PBEsol+D3 predicts that NaAuTeSe₂ (space group C2/c, #15) (remark: doubtful: it relaxed to a cell whose proportions differ from the given one's by over 8%) has an effective mass of electrons of 0.22 m0.
HSE06 predicts that Rb₄BeAsP (space group R3m, #160) (in the Cs₄BeAsP lattice) has an effective mass of electrons of 0.28 m0.
mBJ gives K₂Sn₂O₅ (space group C2/m, #12) an effective mass of electrons of 0.50 m0.
GLLB-SC predicts that massicot (PbO) (uniaxial strain ε = +0.8% along [001]) has an effective mass of electrons of 0.42 m0.
LDA gives AsFCl₂ (space group Cm, #8) (remark: doubtful: it relaxed to a cell whose proportions differ from the given one's by over 8%) an effective mass of electrons of 0.73 m0.
LDA gives Be₂CuScTe₄ (space group I4̄2m, #121) an effective mass of electrons of 0.74 m0.
PBEsol predicts that Rb₂Pt₃S₄ (space group Fmmm, #69) has an effective mass of electrons of 0.84 m0.
r²SCAN+D3(BJ) gives S (space group Cmcm, #63) (at 3 GPa) an effective mass of electrons of 0.53 m0.
r2SCAN gives SrMg₂Sb₂O₈ (space group R3̄, #148) (biaxial ε∥ = +1.5%, (0001) plane) an effective mass of electrons of 0.38 m0.
r2SCAN gives Pb5Se4Te (space group P-3m1) an effective mass of electrons of 0.23 m0.
LDA gives C34H44 (space group P-1) (at 3 GPa) an effective mass of electrons of 2.40 m0.
vdW-DF2 gives KPH (space group P1, #1) (uniaxial strain ε = -3% along [100]) an effective mass of electrons of 0.46 m0.
PBEsol gives Ir₂SbAsS₂ (space group P2₁, #4) (+2.25% shear deformation between [100] and [010]) an effective mass of electrons of 0.60 m0.
HSE06 predicts that Cs3SO4H (space group P-43m) (+2% uniaxial strain along [111]) has an effective mass of electrons of 0.54 m0.
WC predicts that GaAlPSb (space group P4̄m2, #115) has an effective mass of electrons of 0.09 m0.
r2SCAN predicts that AlGa3O6 (space group R3) (+3% biaxial strain in the (0001) plane, other dimensions held) has an effective mass of electrons of 0.26 m0.